tetragonal Tl4BaV2O8 (space group I4_1/a) by G₀W₀@r2SCAN (with r2SCAN's spin-orbit coupling added) → theoretical least direct gap by G0W0 with spin-orbit coupling 4.08 eV, theoretical excess of the least direct gap over the band gap by G0W0 with spin-orbit coupling 0.00 eV
tetragonal Ba2Nb5O5N4 (space group P4/mmm) by r²SCAN → formation energy -2.00 eV/atom
orthorhombic TiOCl2 (space group Imm2) by r2SCAN+rVV10 → volume 19.3 Å³/atom
KNaSiF6 (space group F-43m) by r2SCAN+rVV10 → formation energy -3.40 eV/atom
tetragonal AgAuBr4 (space group I4/mcm) by HSE → theoretical band gap 1.38 eV
Pb4SBr6 (space group Cm) by r2SCAN+rVV10 → formation energy -0.96 eV/atom
hexagonal YCu2In (space group P6_3/mmc), compare: mixture by GGA-PBEsol → band gap in PBEsol 0.00 eV
K4LiBi2 (space group R-3m) by GGA-PBE → formation energy -0.36 eV/atom
orthorhombic Zn2GaO2(BO3) (space group Pbam) by r²SCAN → density-of-states mass of the electrons 0.34 mₑ, electron mass in the lightest direction 0.33 mₑ, electron mass in the heaviest direction 0.35 mₑ, electrons' distance to the next band at their edge 1.77 eV, density-of-states mass of the holes 2.98 mₑ, hole mass in the lightest direction 0.83 mₑ
tetragonal Li8O3 (space group I4/mmm) by r²SCAN → density 1.64 g/cm³, cohesive energy 3.40 eV/atom, states at Fermi level 0.062 per eV per atom
trigonal Li2PdAg3 (space group P-3m1) by phonons alone in r2SCAN, at 300 K → mean free path of electrons at 300 K in r2SCAN 31.0 nm
KNaAs2H4 (space group C2), start: r²SCAN by GW (G₀W₀@r2SCAN) → theoretical band gap 4.09 eV